First-principles data

Compound, Symmetry, System, Functional, Remark, Result, experimental value
TiSiC2, P3m1, "Ta substituting for Ti (site 1 of 2), 1 in 8", PBE, -, lattice constant a 3.215 Å; lattice constant c 10.66 Å; mean distance from the doped site to its 4 nearest neighbours 2.042 Å; change in volume per atom 0.754 %, -
AgNO2, Imm2, "sheet, 2 layers", rVV10, -, cleavage energy 0.51 J/m², -
C2TaTi, "P4/mmm, tetragonal", -, r2SCAN+SOC, -, density of states within about 0.4 eV of the Fermi level 0.254 states/eV per atom, -
ordered Al0.25Ga0.75P, "P-43m, cubic", "Sn(Ga) center, substitution level 1/12", r²SCAN, -, substitution energy 2.16 eV, -
GeO4Zr(100), "Cmmm, orthorhombic", 6.6 Å thick film, PBE, -, mean distance to the nearest neighbour 1.902 Å; distance between the film's outermost nuclei 6.301 Å; shortest distance between two atoms 1.786 Å, -
Fe2Co2Ni3Pt, I4mm, -, PBEsol, -, density 11.07 g/cm³; mean distance to the nearest neighbour 2.485 Å; lattice constant a 3.544 Å; lattice constant c 14.35 Å; mean distance from Ni to its 12 nearest neighbours 2.525 Å; mean distance from Pt to its 12 nearest neighbours 2.538 Å, -
3R-MoSSe, -, "2D slab, 2 ML", LDA, doubtful, electron affinity 5.10 eV, -
MgSb2Sn, "R3m, rhombohedral", "Bi(Sn) center, substitution level 1/7", PBEsol, doubtful, density of states within about 0.4 eV of the Fermi level 0.246 states/eV per atom, -
Si2CGe, P3m1, "(11-20) surface, 8.7 Å film", PW91, doubtful: it includes the strain energy of another functional's geometry, surface energy 0.23 J/m², -
TaW, Cmmm, "(010) surface, 9.2 Å film", PBE, -, mean distance to the nearest neighbour 2.747 Å; distance between the film's outermost nuclei 6.973 Å; shortest distance between two atoms 2.700 Å, -
SiCO4, C2221, -, PBEsol, -, lattice constant a 6.256 Å; lattice constant b 6.260 Å; lattice constant c 6.225 Å, -
ordered W0.5Mo0.5Al5, "P312, trigonal", "neutral V(Al) center (site 2 of 5), 36-site supercell, all Δμ = 0 relative to the elemental phases", PET-MAD-S 1.6 (machine-learned potential), -, formation energy 1.66 eV, -
InGa2ScN4, P3m1, "(11-20) surface, 5.0 Å film", r2SCAN+SOC, doubtful: it includes the strain energy of another functional's geometry, surface energy 1.60 J/m², -
ZrO2, P42/nmc, "(101) surface, 11.8 Å film", LDA, -, ionization potential 7.13 eV, -
CaC2-type BaO2, -, "Ca(Ba) center, substitution level 1/8", r2SCAN+D3(BJ), doubtful: it includes the strain energy of another functional's geometry, substitution energy 0.44 eV, -
ordered ZnSe0.2Te0.8, "R3m, rhombohedral", -, PBEsol, -, elastic constant C13 31.04 GPa; elastic constant C33 97.29 GPa; elastic constant C44 21.52 GPa; Poisson's ratio (Hill average) 0.298; longitudinal speed of sound in a polycrystal 3.882 km/s; transverse speed of sound in a polycrystal 2.081 km/s, -
Sn2SiGe3, P3m1, "Ga substituting for Sn (next to 4 Ge), 1 in 8", PBE, -, lattice constant a 4.209 Å; lattice constant c 10.43 Å; mean distance from the doped site to its 4 nearest neighbours 2.488 Å; change in volume per atom -1.985 %, -
Al6FeMo(010), "C2/m, monoclinic", 9.1 Å thick film, LDA, doubtful: it includes the strain energy of another functional's geometry, surface energy 1.86 J/m², -
ordered Sn0.5Ge0.5O2(001), "P-42_1m, tetragonal", 6.1 Å thick film, r²SCAN, -, computed smallest direct gap 1.963 eV, -
NiPtSi2Ti2(010), "Pmc2_1, orthorhombic", 21.7 Å thick film, PBE, -, mean distance to the nearest neighbour 2.433 Å; distance between the film's outermost nuclei 20.24 Å; shortest distance between two atoms 2.303 Å, -
C6Si5Ti, "P3m1, trigonal", -, PBEsol, -, lattice constant a 3.112 Å; lattice constant c 15.37 Å, -
AlN, -, "slab model of the (11-20) surface, around 8 angstroms thick, outermost aluminum swapped out for indium", PBE0@PBE, -, computed smallest direct gap 2.681 eV, -
Pt4SeS7, P3m1, -, PBE+D3(BJ), doubtful: it relaxed to a cell whose proportions differ from the given one's by over 8%, lowest optical phonon at the zone centre (negative if imaginary) 116.6 cm⁻¹, -
BLi2Pt3(001), "P4_332, cubic", 8.4 Å thick film, r2SCAN+rVV10, -, computed band gap 0.00 eV, "bulk BLi2Pt3 (P4332): band gap 0 eV (a metal, no gap)"